Computed values

substitutional Co on the Al site at the Σ5(210)[001] symmetric tilt grain boundary of CsCl-type NiAl (1.36 solute atoms per nm²) was studied in PBEsol + Landauer transport (remark: the same calculation in r2SCAN missed its lab check on pure metals' clean boundaries; what a magnetic solute adds depends strongly on the functional; the functionals differ on the solute's moment; may not be converged), where its specific resistance of one spin channel alone (spin up) equals 1.69 fΩ m² and its specific resistance of one spin channel alone (spin down) equals 1.88 fΩ m².

Within optB88-vdW//rev-vdW-DF2, WF6 on Si-terminated tetragonal WSi2(112) in the presence of preadsorbed hydrogen (7.2 × 10¹⁴ atoms/cm²) (1.24 nm² cell) (remark: the same calculation in rev-vdW-DF2 missed its lab check on clean surfaces; the layer rearranges into a higher form than its reference, and a lower one may exist) is found to have an adsorption energy (negative if bound) of -0.75 eV and a change in adsorption energy from the clean surface (positive if weaker) of 0.38 eV.

Within r²SCAN, an As dangling bond backed by one each of As, Ga and In, with a NH2 group added, near the interface of Al2O3 on As-terminated In0.5Ga0.5As(001) (0.9 Å into the In0.5Ga0.5As from interface 1, the upper As-terminated (001) face of In0.5Ga0.5As against Al2O3) (remark: one site in one model; the passivant also bonds to other atoms; its depth differs with its charge; this method missed its lab check) is found to have a N-H bond length (charge state 0) of 1.022 Å, a harmonic N-H stretch wavenumber (charge state 0) of 3404 cm-1, an anharmonic N-H stretch wavenumber (charge state 0) of 3238 cm-1, a harmonic N-D stretch wavenumber (charge state 0) of 2487 cm-1 and an anharmonic N-D stretch wavenumber (charge state 0) of 2399 cm-1.

Within rev-vdW-DF2//r2SCAN+rVV10, the etch step (*As)2(*AsCl)InCl → the surface without it + InCl(g) (InCl leaving; once the site has reacted with 1 Cl2) on clean (110) surface of InAs (1.57 nm² cell) (remark: not checked against measurements; it's only for a move to another site; other bonds change too; the saddle covers only part of the step; the saddle may be that of another motion) is found to have an activation barrier of 1.57 eV, a reverse barrier (from the adsorbed products) of 0.53 eV and an overall barrier (largest rise from any state to a later one, desorption included) of 1.78 eV.

Within ωB97M-V/C-PCM//B3LYP-D4 with no outer waters and a literature proton hydration energy, the solution-phase equilibrium [Sr(C2H3O2)(H2O)8]⁺ ⇄ [Sr(C2H3O2)(OH)(H2O)6] + H⁺ + H2O (solvent: water) (ligand, in any protonation state: acetate) (remark: the same calculation in ωB97M-V/SMD missed its lab check) is found to have a pKa at 25 °C of 15.5.

Within G0W0@ωB97X-D3(BJ)//ωB97X-D3(BJ), gaseous AlMe3(PMe3) (name: trimethyl(trimethylphosphine)aluminium) (remark: not checked against measurements) is found to have a binding energy of occupied level 2 (counted from the highest, with levels of like energy grouped) of 9.5 eV, a binding energy of occupied level 3 (counted from the highest, with levels of like energy grouped) of 12.7 eV, a binding energy of occupied level 4 (counted from the highest, with levels of like energy grouped) of 12.7 eV, a binding energy of occupied level 5 (counted from the highest, with levels of like energy grouped) of 12.7 eV, a binding energy of occupied level 6 (counted from the highest, with levels of like energy grouped) of 13.0 eV and a binding energy of occupied level 7 (counted from the highest, with levels of like energy grouped) of 13.0 eV.

Within HSE06 on r2SCAN geometries, O interstitial at the Ga-core 90° Shockley partial dislocation in GaAs [F-43m, #216] (Burgers vector 1/6⟨112⟩, line along ⟨110⟩, glide plane (111), core structure: glide set, with the double-period reconstruction, one defect per 16.0 Å of line) (remark: the same calculation in r2SCAN missed its lab check in Si) is found to have a binding energy to the dislocation (positive if they attract, charge 0) of 1.37 eV.

interstitial O near the interface of amorphous HfO2 on amorphous InGa3Zn2O8 (1.0 Å into the amorphous InGa3Zn2O8 from interface 2, bonded to 1 Hf + 1 In + 2 O at charge +2, bonded to 2 Hf + 1 In at charge -2) was studied in HISS (remark: one site in one model; the defect moves or rebonds away from this site; the same calculation in HSE06 missed its lab check), where its effective correlation energy U (charge 0) equals 2.04 eV.

A Ga atom (with a share of the trapped electrons; neighbours O at 1.89, 1.94, 1.98 and 2.06 Å; nearest metal In at 2.71 Å; 2.72 Å from the defect) at an O vacancy holding one H (charge -1; as H on metal; the missing O was bonded to 4 In; nearest metals In at 2.0 Å, In at 2.5 Å, In at 2.5 Å, Ga at 2.7 Å and In at 3.2 Å) in amorphous InGaZnO_x (In/Ga/Zn molar ratio 10/1/1) was studied in r²SCAN (remark: not checked against measurements; a learned potential made the glass; it may ionize in a larger cell; metals trap two of the electrons, and in HSE06 such forms are almost never as stable as charge +1; includes a lasting rearrangement of the glass; without the cell's charged background, about 0.2 eV higher per unit of positive charge; with the core hole its sign may differ), where its initial-state Ga 1s binding-energy shift (relative to its element's mean in the defect-free film) equals 0.23 eV and its initial-state Ga 1s binding-energy shift (relative to the same atom without the defect) equals 0.18 eV.

Within HSE06 on r2SCAN geometries, a Ga atom (bonded to 4 O at 1.86 to 1.92 Å) in amorphous ternary oxide containing indium and gallium in a mole ratio of 1 to 2 (defect-free, quenched sample 3) (remark: such values missed their lab check; a learned potential made the glass) is found to have a quadrupole coupling C_Q of ⁷¹Ga of -11.3 MHz.

An O interstitial in β-Ga2O3 (net spin 0 μB at charge 0 and 1 μB at charge -1, in a metastable form at charge 0) was studied in HSE06 (remark: one charge is never the lowest (negative U); from an extrapolated curve; such values missed their lab check), where its relaxation energy (charge -1, from the geometry of charge 0) equals 4.50 eV.

Ni(cyclo[C(CHCH3)CHCHCHCH])(EtCp) adsorbed on Ni/Si-terminated NiSi(111) precovered with 1.3 (EtCp) per nm² (1.54 nm² cell) was studied in rev-vdW-DF2, where its shortest bond from adsorbate Ni to surface Si equals 2.21 Å, its shortest bond from adsorbate C to surface Si equals 1.95 Å, its longest C-C bond length within the adsorbate equals 1.53 Å and its longest Ni-C bond length within the adsorbate equals 2.09 Å.

A Si atom (bonded to 3 N at 1.72 to 1.86 Å and 1 Si at 2.46 Å; 3.5 Å from the defect's centre; 0.3 Å into the amorphous Si3N4 from the interface) at interstitial H (charge +1; 0.4 Å into the Si from the interface) in a stack of Si3N4 on (001) silicon was studied in PBEsol ΔSCF on HSE06 geometries (remark: atoms' shifts narrowly missed their lab check; one small model of the interface; the frozen core made Si's shifts 12% too large in test molecules; includes this model's interface dipole), where its core-level Si 2p binding-energy shift (relative to the mean line inside the Si without the defect) equals 2.01 eV, its initial-state part of the Si 2p shift (relative to the mean line inside the Si without the defect) equals 1.37 eV and its final-state (screening) part of the Si 2p shift (relative to the mean line inside the Si without the defect) equals 0.64 eV.

The etch step (*NH)(*O)2SiF + HCl(g) → (*NH)(*O)SiClF + *OH (HCl breaking the Si-O back bond; NH in place of one of the site's O neighbours) on (101)-oriented α-cristobalite SiO2 with 4.9 single surface silanol groups per square nanometer (1.63 nm² cell) was studied in HSE06-D3(BJ)//r2SCAN+rVV10, where its theoretical gap of the thin slab with its surface states (before the step) equals 6.92 eV, its highest occupied level of the slab (before the step, relative to vacuum) equals -8.23 eV, its lowest unoccupied level of the slab (before the step, relative to vacuum) equals -1.31 eV, its theoretical gap of the thin slab with its surface states (at the transition state) equals 6.71 eV and its theoretical gap of the thin slab with its surface states (with the products adsorbed) equals 7.52 eV.

Within PBE0-D3(BJ)/SMD//B3LYP-D4, the aqueous-phase reaction of OH⁻ with Ge(OH)F2-GeH3 (Ge cluster model) that breaks the Ge-Ge bond (3 further explicit waters, etchant at 1 mol/L, associative path) (remark: this method missed its lab check; ωB97M-V's barriers for Ge and SiGe are far above those from measured etch rates) is found to have a Gibbs energy barrier at 25 °C (largest rise from the reactants or any minimum reached first) of 120.6 kJ/mol and a log10 of the Eyring rate per bond in s⁻¹ (25 °C, 1 mol/L of etchant) of -8.3.

Within PBEsol, Ta randomly substituted for Al in RuAl [Pm-3m, #221] (6.1 per 100 lattice sites, or 12% of the Al sites) is found to have a density of 9.05 g/cm³ and a volume change from the perfect crystal with as many sites (uncertain by 0.5 points or more) of 2.2 %.

Within DD-PBE0 on HSE06 geometries, a pair made of a B-for-Si substitution and a B-for-Si substitution in hafnon (HfSiO4) (charge -1, spin 1/2, about C1 symmetry, nucleus: Hf with 8 O at 2.08 to 2.37 Å, 2.32 Å from the atom with the most spin) (remark: this charge is never the stable one; the isotropic part lacks core polarization) is found to have an isotropic ¹⁷⁷Hf hyperfine coupling a of -11.9 MHz and an axial ¹⁷⁷Hf hyperfine coupling b (A∥ = a + 2b) of -0.54 MHz.

Within HSE06 on r2SCAN+rVV10 geometries, antipolar orthorhombic Pbca Hf0.5Zr0.5O2 with an uncompensated oxygen-vacancy concentration of 1.56% of O sites (clamped to the polar phase's (111) plane at -2% biaxial strain, in its own lowest orientation, one quasi-random Hf16Zr16O63 cell) (remark: not checked against measurements) is found to have a theoretical band gap (counting any defect levels) of 2.42 eV.

Within r2SCAN ΔSCF, an O atom (of a hydroxyl; neighbours In at 2.26 Å (which has 5 O), In at 2.26 Å (6 O), In at 2.30 Å (5 O); H at 1.020 Å; 1.02 Å from the defect) at interstitial H (charge +1; as a hydroxyl; nearest metals In at 2.6 Å, In at 2.6 Å, In at 2.6 Å, In at 2.8 Å and Zn at 2.8 Å) in amorphous In-Zn oxide (In:Zn = 5:1) (remark: a learned potential made the glass; includes a lasting rearrangement of the glass; without the cell's charged background, about 0.2 eV higher per unit of positive charge) is found to have a core-level O 1s binding-energy shift (relative to its element's mean in the defect-free film) of 1.00 eV.

Ta diffusion along the (21-31) twin boundary in hcp Ru was studied in PBEsol (remark: the same calculation in r2SCAN missed its lab check), where its migration barrier of the pair of substitutional Ta and a vacancy on Ru sites (along [-12-1-3]) equals 2.52 eV and its migration barrier of the pair of substitutional Ta and a vacancy on Ru sites (in the plane, perpendicular to [-12-1-3]) equals 2.52 eV.

Within HSE06 on r2SCAN geometries, an O atom (neighbours Ga at 1.87 Å (which has 4 O), Ga at 1.95 Å (4 O), Zn at 2.07 Å (4 O), Zn at 2.16 Å (4 O); 2.89 Å from the defect) at an O vacancy (charge +2; the missing O was bonded to 3 Zn; nearest metals Zn at 2.1 Å, Zn at 2.7 Å, Zn at 2.7 Å, Ga at 3.2 Å and Zn at 3.3 Å) in amorphous Ga-Zn oxide (Ga:Zn = 1:2) (remark: such values missed their lab check; a learned potential made the glass; includes a lasting rearrangement of the glass) is found to have a quadrupole coupling C_Q of ¹⁷O of 2.93 MHz and a field-gradient asymmetry η of 0.86.

antipolar orthorhombic Pbca ZrO2 with cation fractions of 6.25% lanthanum and 6.25% tantalum (clamped to the polar phase's (001) plane at 0% biaxial strain, in its own lowest orientation, one quasi-random Zr28La2Ta2O64 cell) was studied in PBEsol (remark: not checked against measurements), where its energy relative to the polar Pca21 film equals -10.2 meV per formula unit.

Within r2SCAN+rVV10, (0001)-oriented wurtzite-type AlN between Ru(0001) electrodes at zero bias (8 cation planes thick, hcp Ru strained to fit the film, abrupt single-domain model, with 1 N added for each outermost cation at its top interface, polarized away from the top interface) (remark: not checked against measurements; includes any change in the interface's reconstruction) is found to have an energy change from the stoichiometric interface (relative to N2 at 0 K, uncorrected) of 0.79 eV per N added.

Within r2SCAN + transition-state theory, H_i in a-Sn-Zn-O (Sn:Zn = 1:2) (remark: a learned potential made the glass; the activation energy is too high, to judge by measurements on In-Ga-Zn oxides) is found to have a standard deviation over samples of the activation energy of the defect's diffusivity (charge +1, 100 to 400 °C) of 0.05 eV.

Within rev-vdW-DF2, the reaction 4/5 Ti5Si3(s) + TiCl4(g) → 3/5 Ti5Si4(s) + 2 TiCl2(s) (remark: this method missed its lab check, putting depositions too far uphill) is found to have an electronic reaction energy of -1.48 eV, a reaction free energy with each gas at 1 bar (200 °C) of -0.27 eV, a reaction free energy with each gas at 1 bar (300 °C) of -0.03 eV and a reaction free energy with each gas at 1 bar (400 °C) of 0.20 eV.

Within LAK ΔSCF on r2SCAN geometries, an In atom (with a share of the trapped electrons; neighbours O at 2.02, 2.06 and 2.16 Å; nearest metal Zn at 2.70 Å; 1.62 Å from the defect) at an O vacancy (charge 0; the missing O was bonded to 1 In, 1 Ga and 1 Zn; nearest metals Ga at 1.6 Å, In at 1.6 Å, Zn at 2.0 Å, In at 3.3 Å and Zn at 3.4 Å) in amorphous InGaZnO_x (In/Ga/Zn molar ratio 2/1/2) (remark: not checked against measurements; a learned potential made the glass) is found to have a core-level In 3d binding-energy shift (relative to its element's mean in the defect-free film) of -0.01 eV.

the gas-phase dissociative electron attachment e⁻ + LaCl2(OSiMe3) → LaCl2 + OSiMe3⁻ was studied in CCSD(T)//ωB97X-D3(BJ) (remark: not checked against measurements), where its thermochemical threshold energy at 0 K equals 2.82 eV.

Within harmonic transition-state theory on RPBE//rev-vdW-DF2, the reaction Rh(C2H4)2(acac)* → Rh(C2H4)(acac)* + C2H4* on Rh(211) precovered with 7.9 O per nm² (1.78 nm² cell, acac: acetylacetonate) (remark: the surface itself rearranges; any barrier to entering the layer is left out; DFT didn't follow the whole path; may be too fast, as any rise to the separated fragments isn't counted) is found to have a log10 of the reaction probability per collision from the gas (300 °C, if the layer doesn't block it) of -26.5.

Within r2SCAN+rVV10 + harmonic transition-state theory on rescaled r2SCAN geometries and vibrations, migration of the N interstitial in Ti [P6_3/mmc, #194] (in the slowest direction, along [001]) (remark: the same calculation in r2SCAN missed its lab check on diffusivities) is found to have a log10 of the diffusivity in m²/s (100 °C) of -39.7, a log10 of the diffusivity in m²/s (400 °C) of -24.6, a log10 of the diffusivity in m²/s (800 °C) of -17.6, an activation energy of diffusion (Arrhenius slope at 400 °C) of 2.51 eV and a log10 of the diffusion prefactor D0 in m²/s (400 °C) of -5.9.

Within optB86b-vdW on r2SCAN geometries, vacancy-mediated migration of Si in Hf [P6_3/mmc, #194] (on Hf's site, paired with a vacancy of Hf) (remark: not checked against measurements) is found to have a migration barrier (within the (001) plane) of 1.00 eV, a upper bound on the migration barrier (in all three dimensions) of 1.14 eV, a top of the highest hop in which the guest moves (above the lowest guest-vacancy pair) of 1.00 eV and a solute-vacancy binding energy (positive if they attract) of 0.10 eV.

Within CCSD(T)//ωB97X-D3(BJ), the gas-phase dissociative ionization e⁻ + Mg(NH2)(NHtBu) → Mg(NH2)⁺ + NHtBu + 2 e⁻ (remark: not checked against measurements) is found to have a thermochemical threshold energy at 0 K of 10.50 eV.

Within rev-vdW-DF2, an ordered monolayer of the silanetriol C6H7F9O3Si (O-H* + R-Si(OH)3 → O-Si(OH)2R* + H2O, R = 1H,1H,2H,2H-perfluorohexyl) on OH-covered (0001) face of α-Al2O3 bearing 15.3 bridging OH groups per square nanometre (3.41 molecules per nm², 2 per cell) (remark: this kind of calculation missed its lab check; the silanes aren't cross-linked) is found to have a monolayer thickness (from the uncoated surface's top atom to the molecules', not counting H) of 9.3 Å.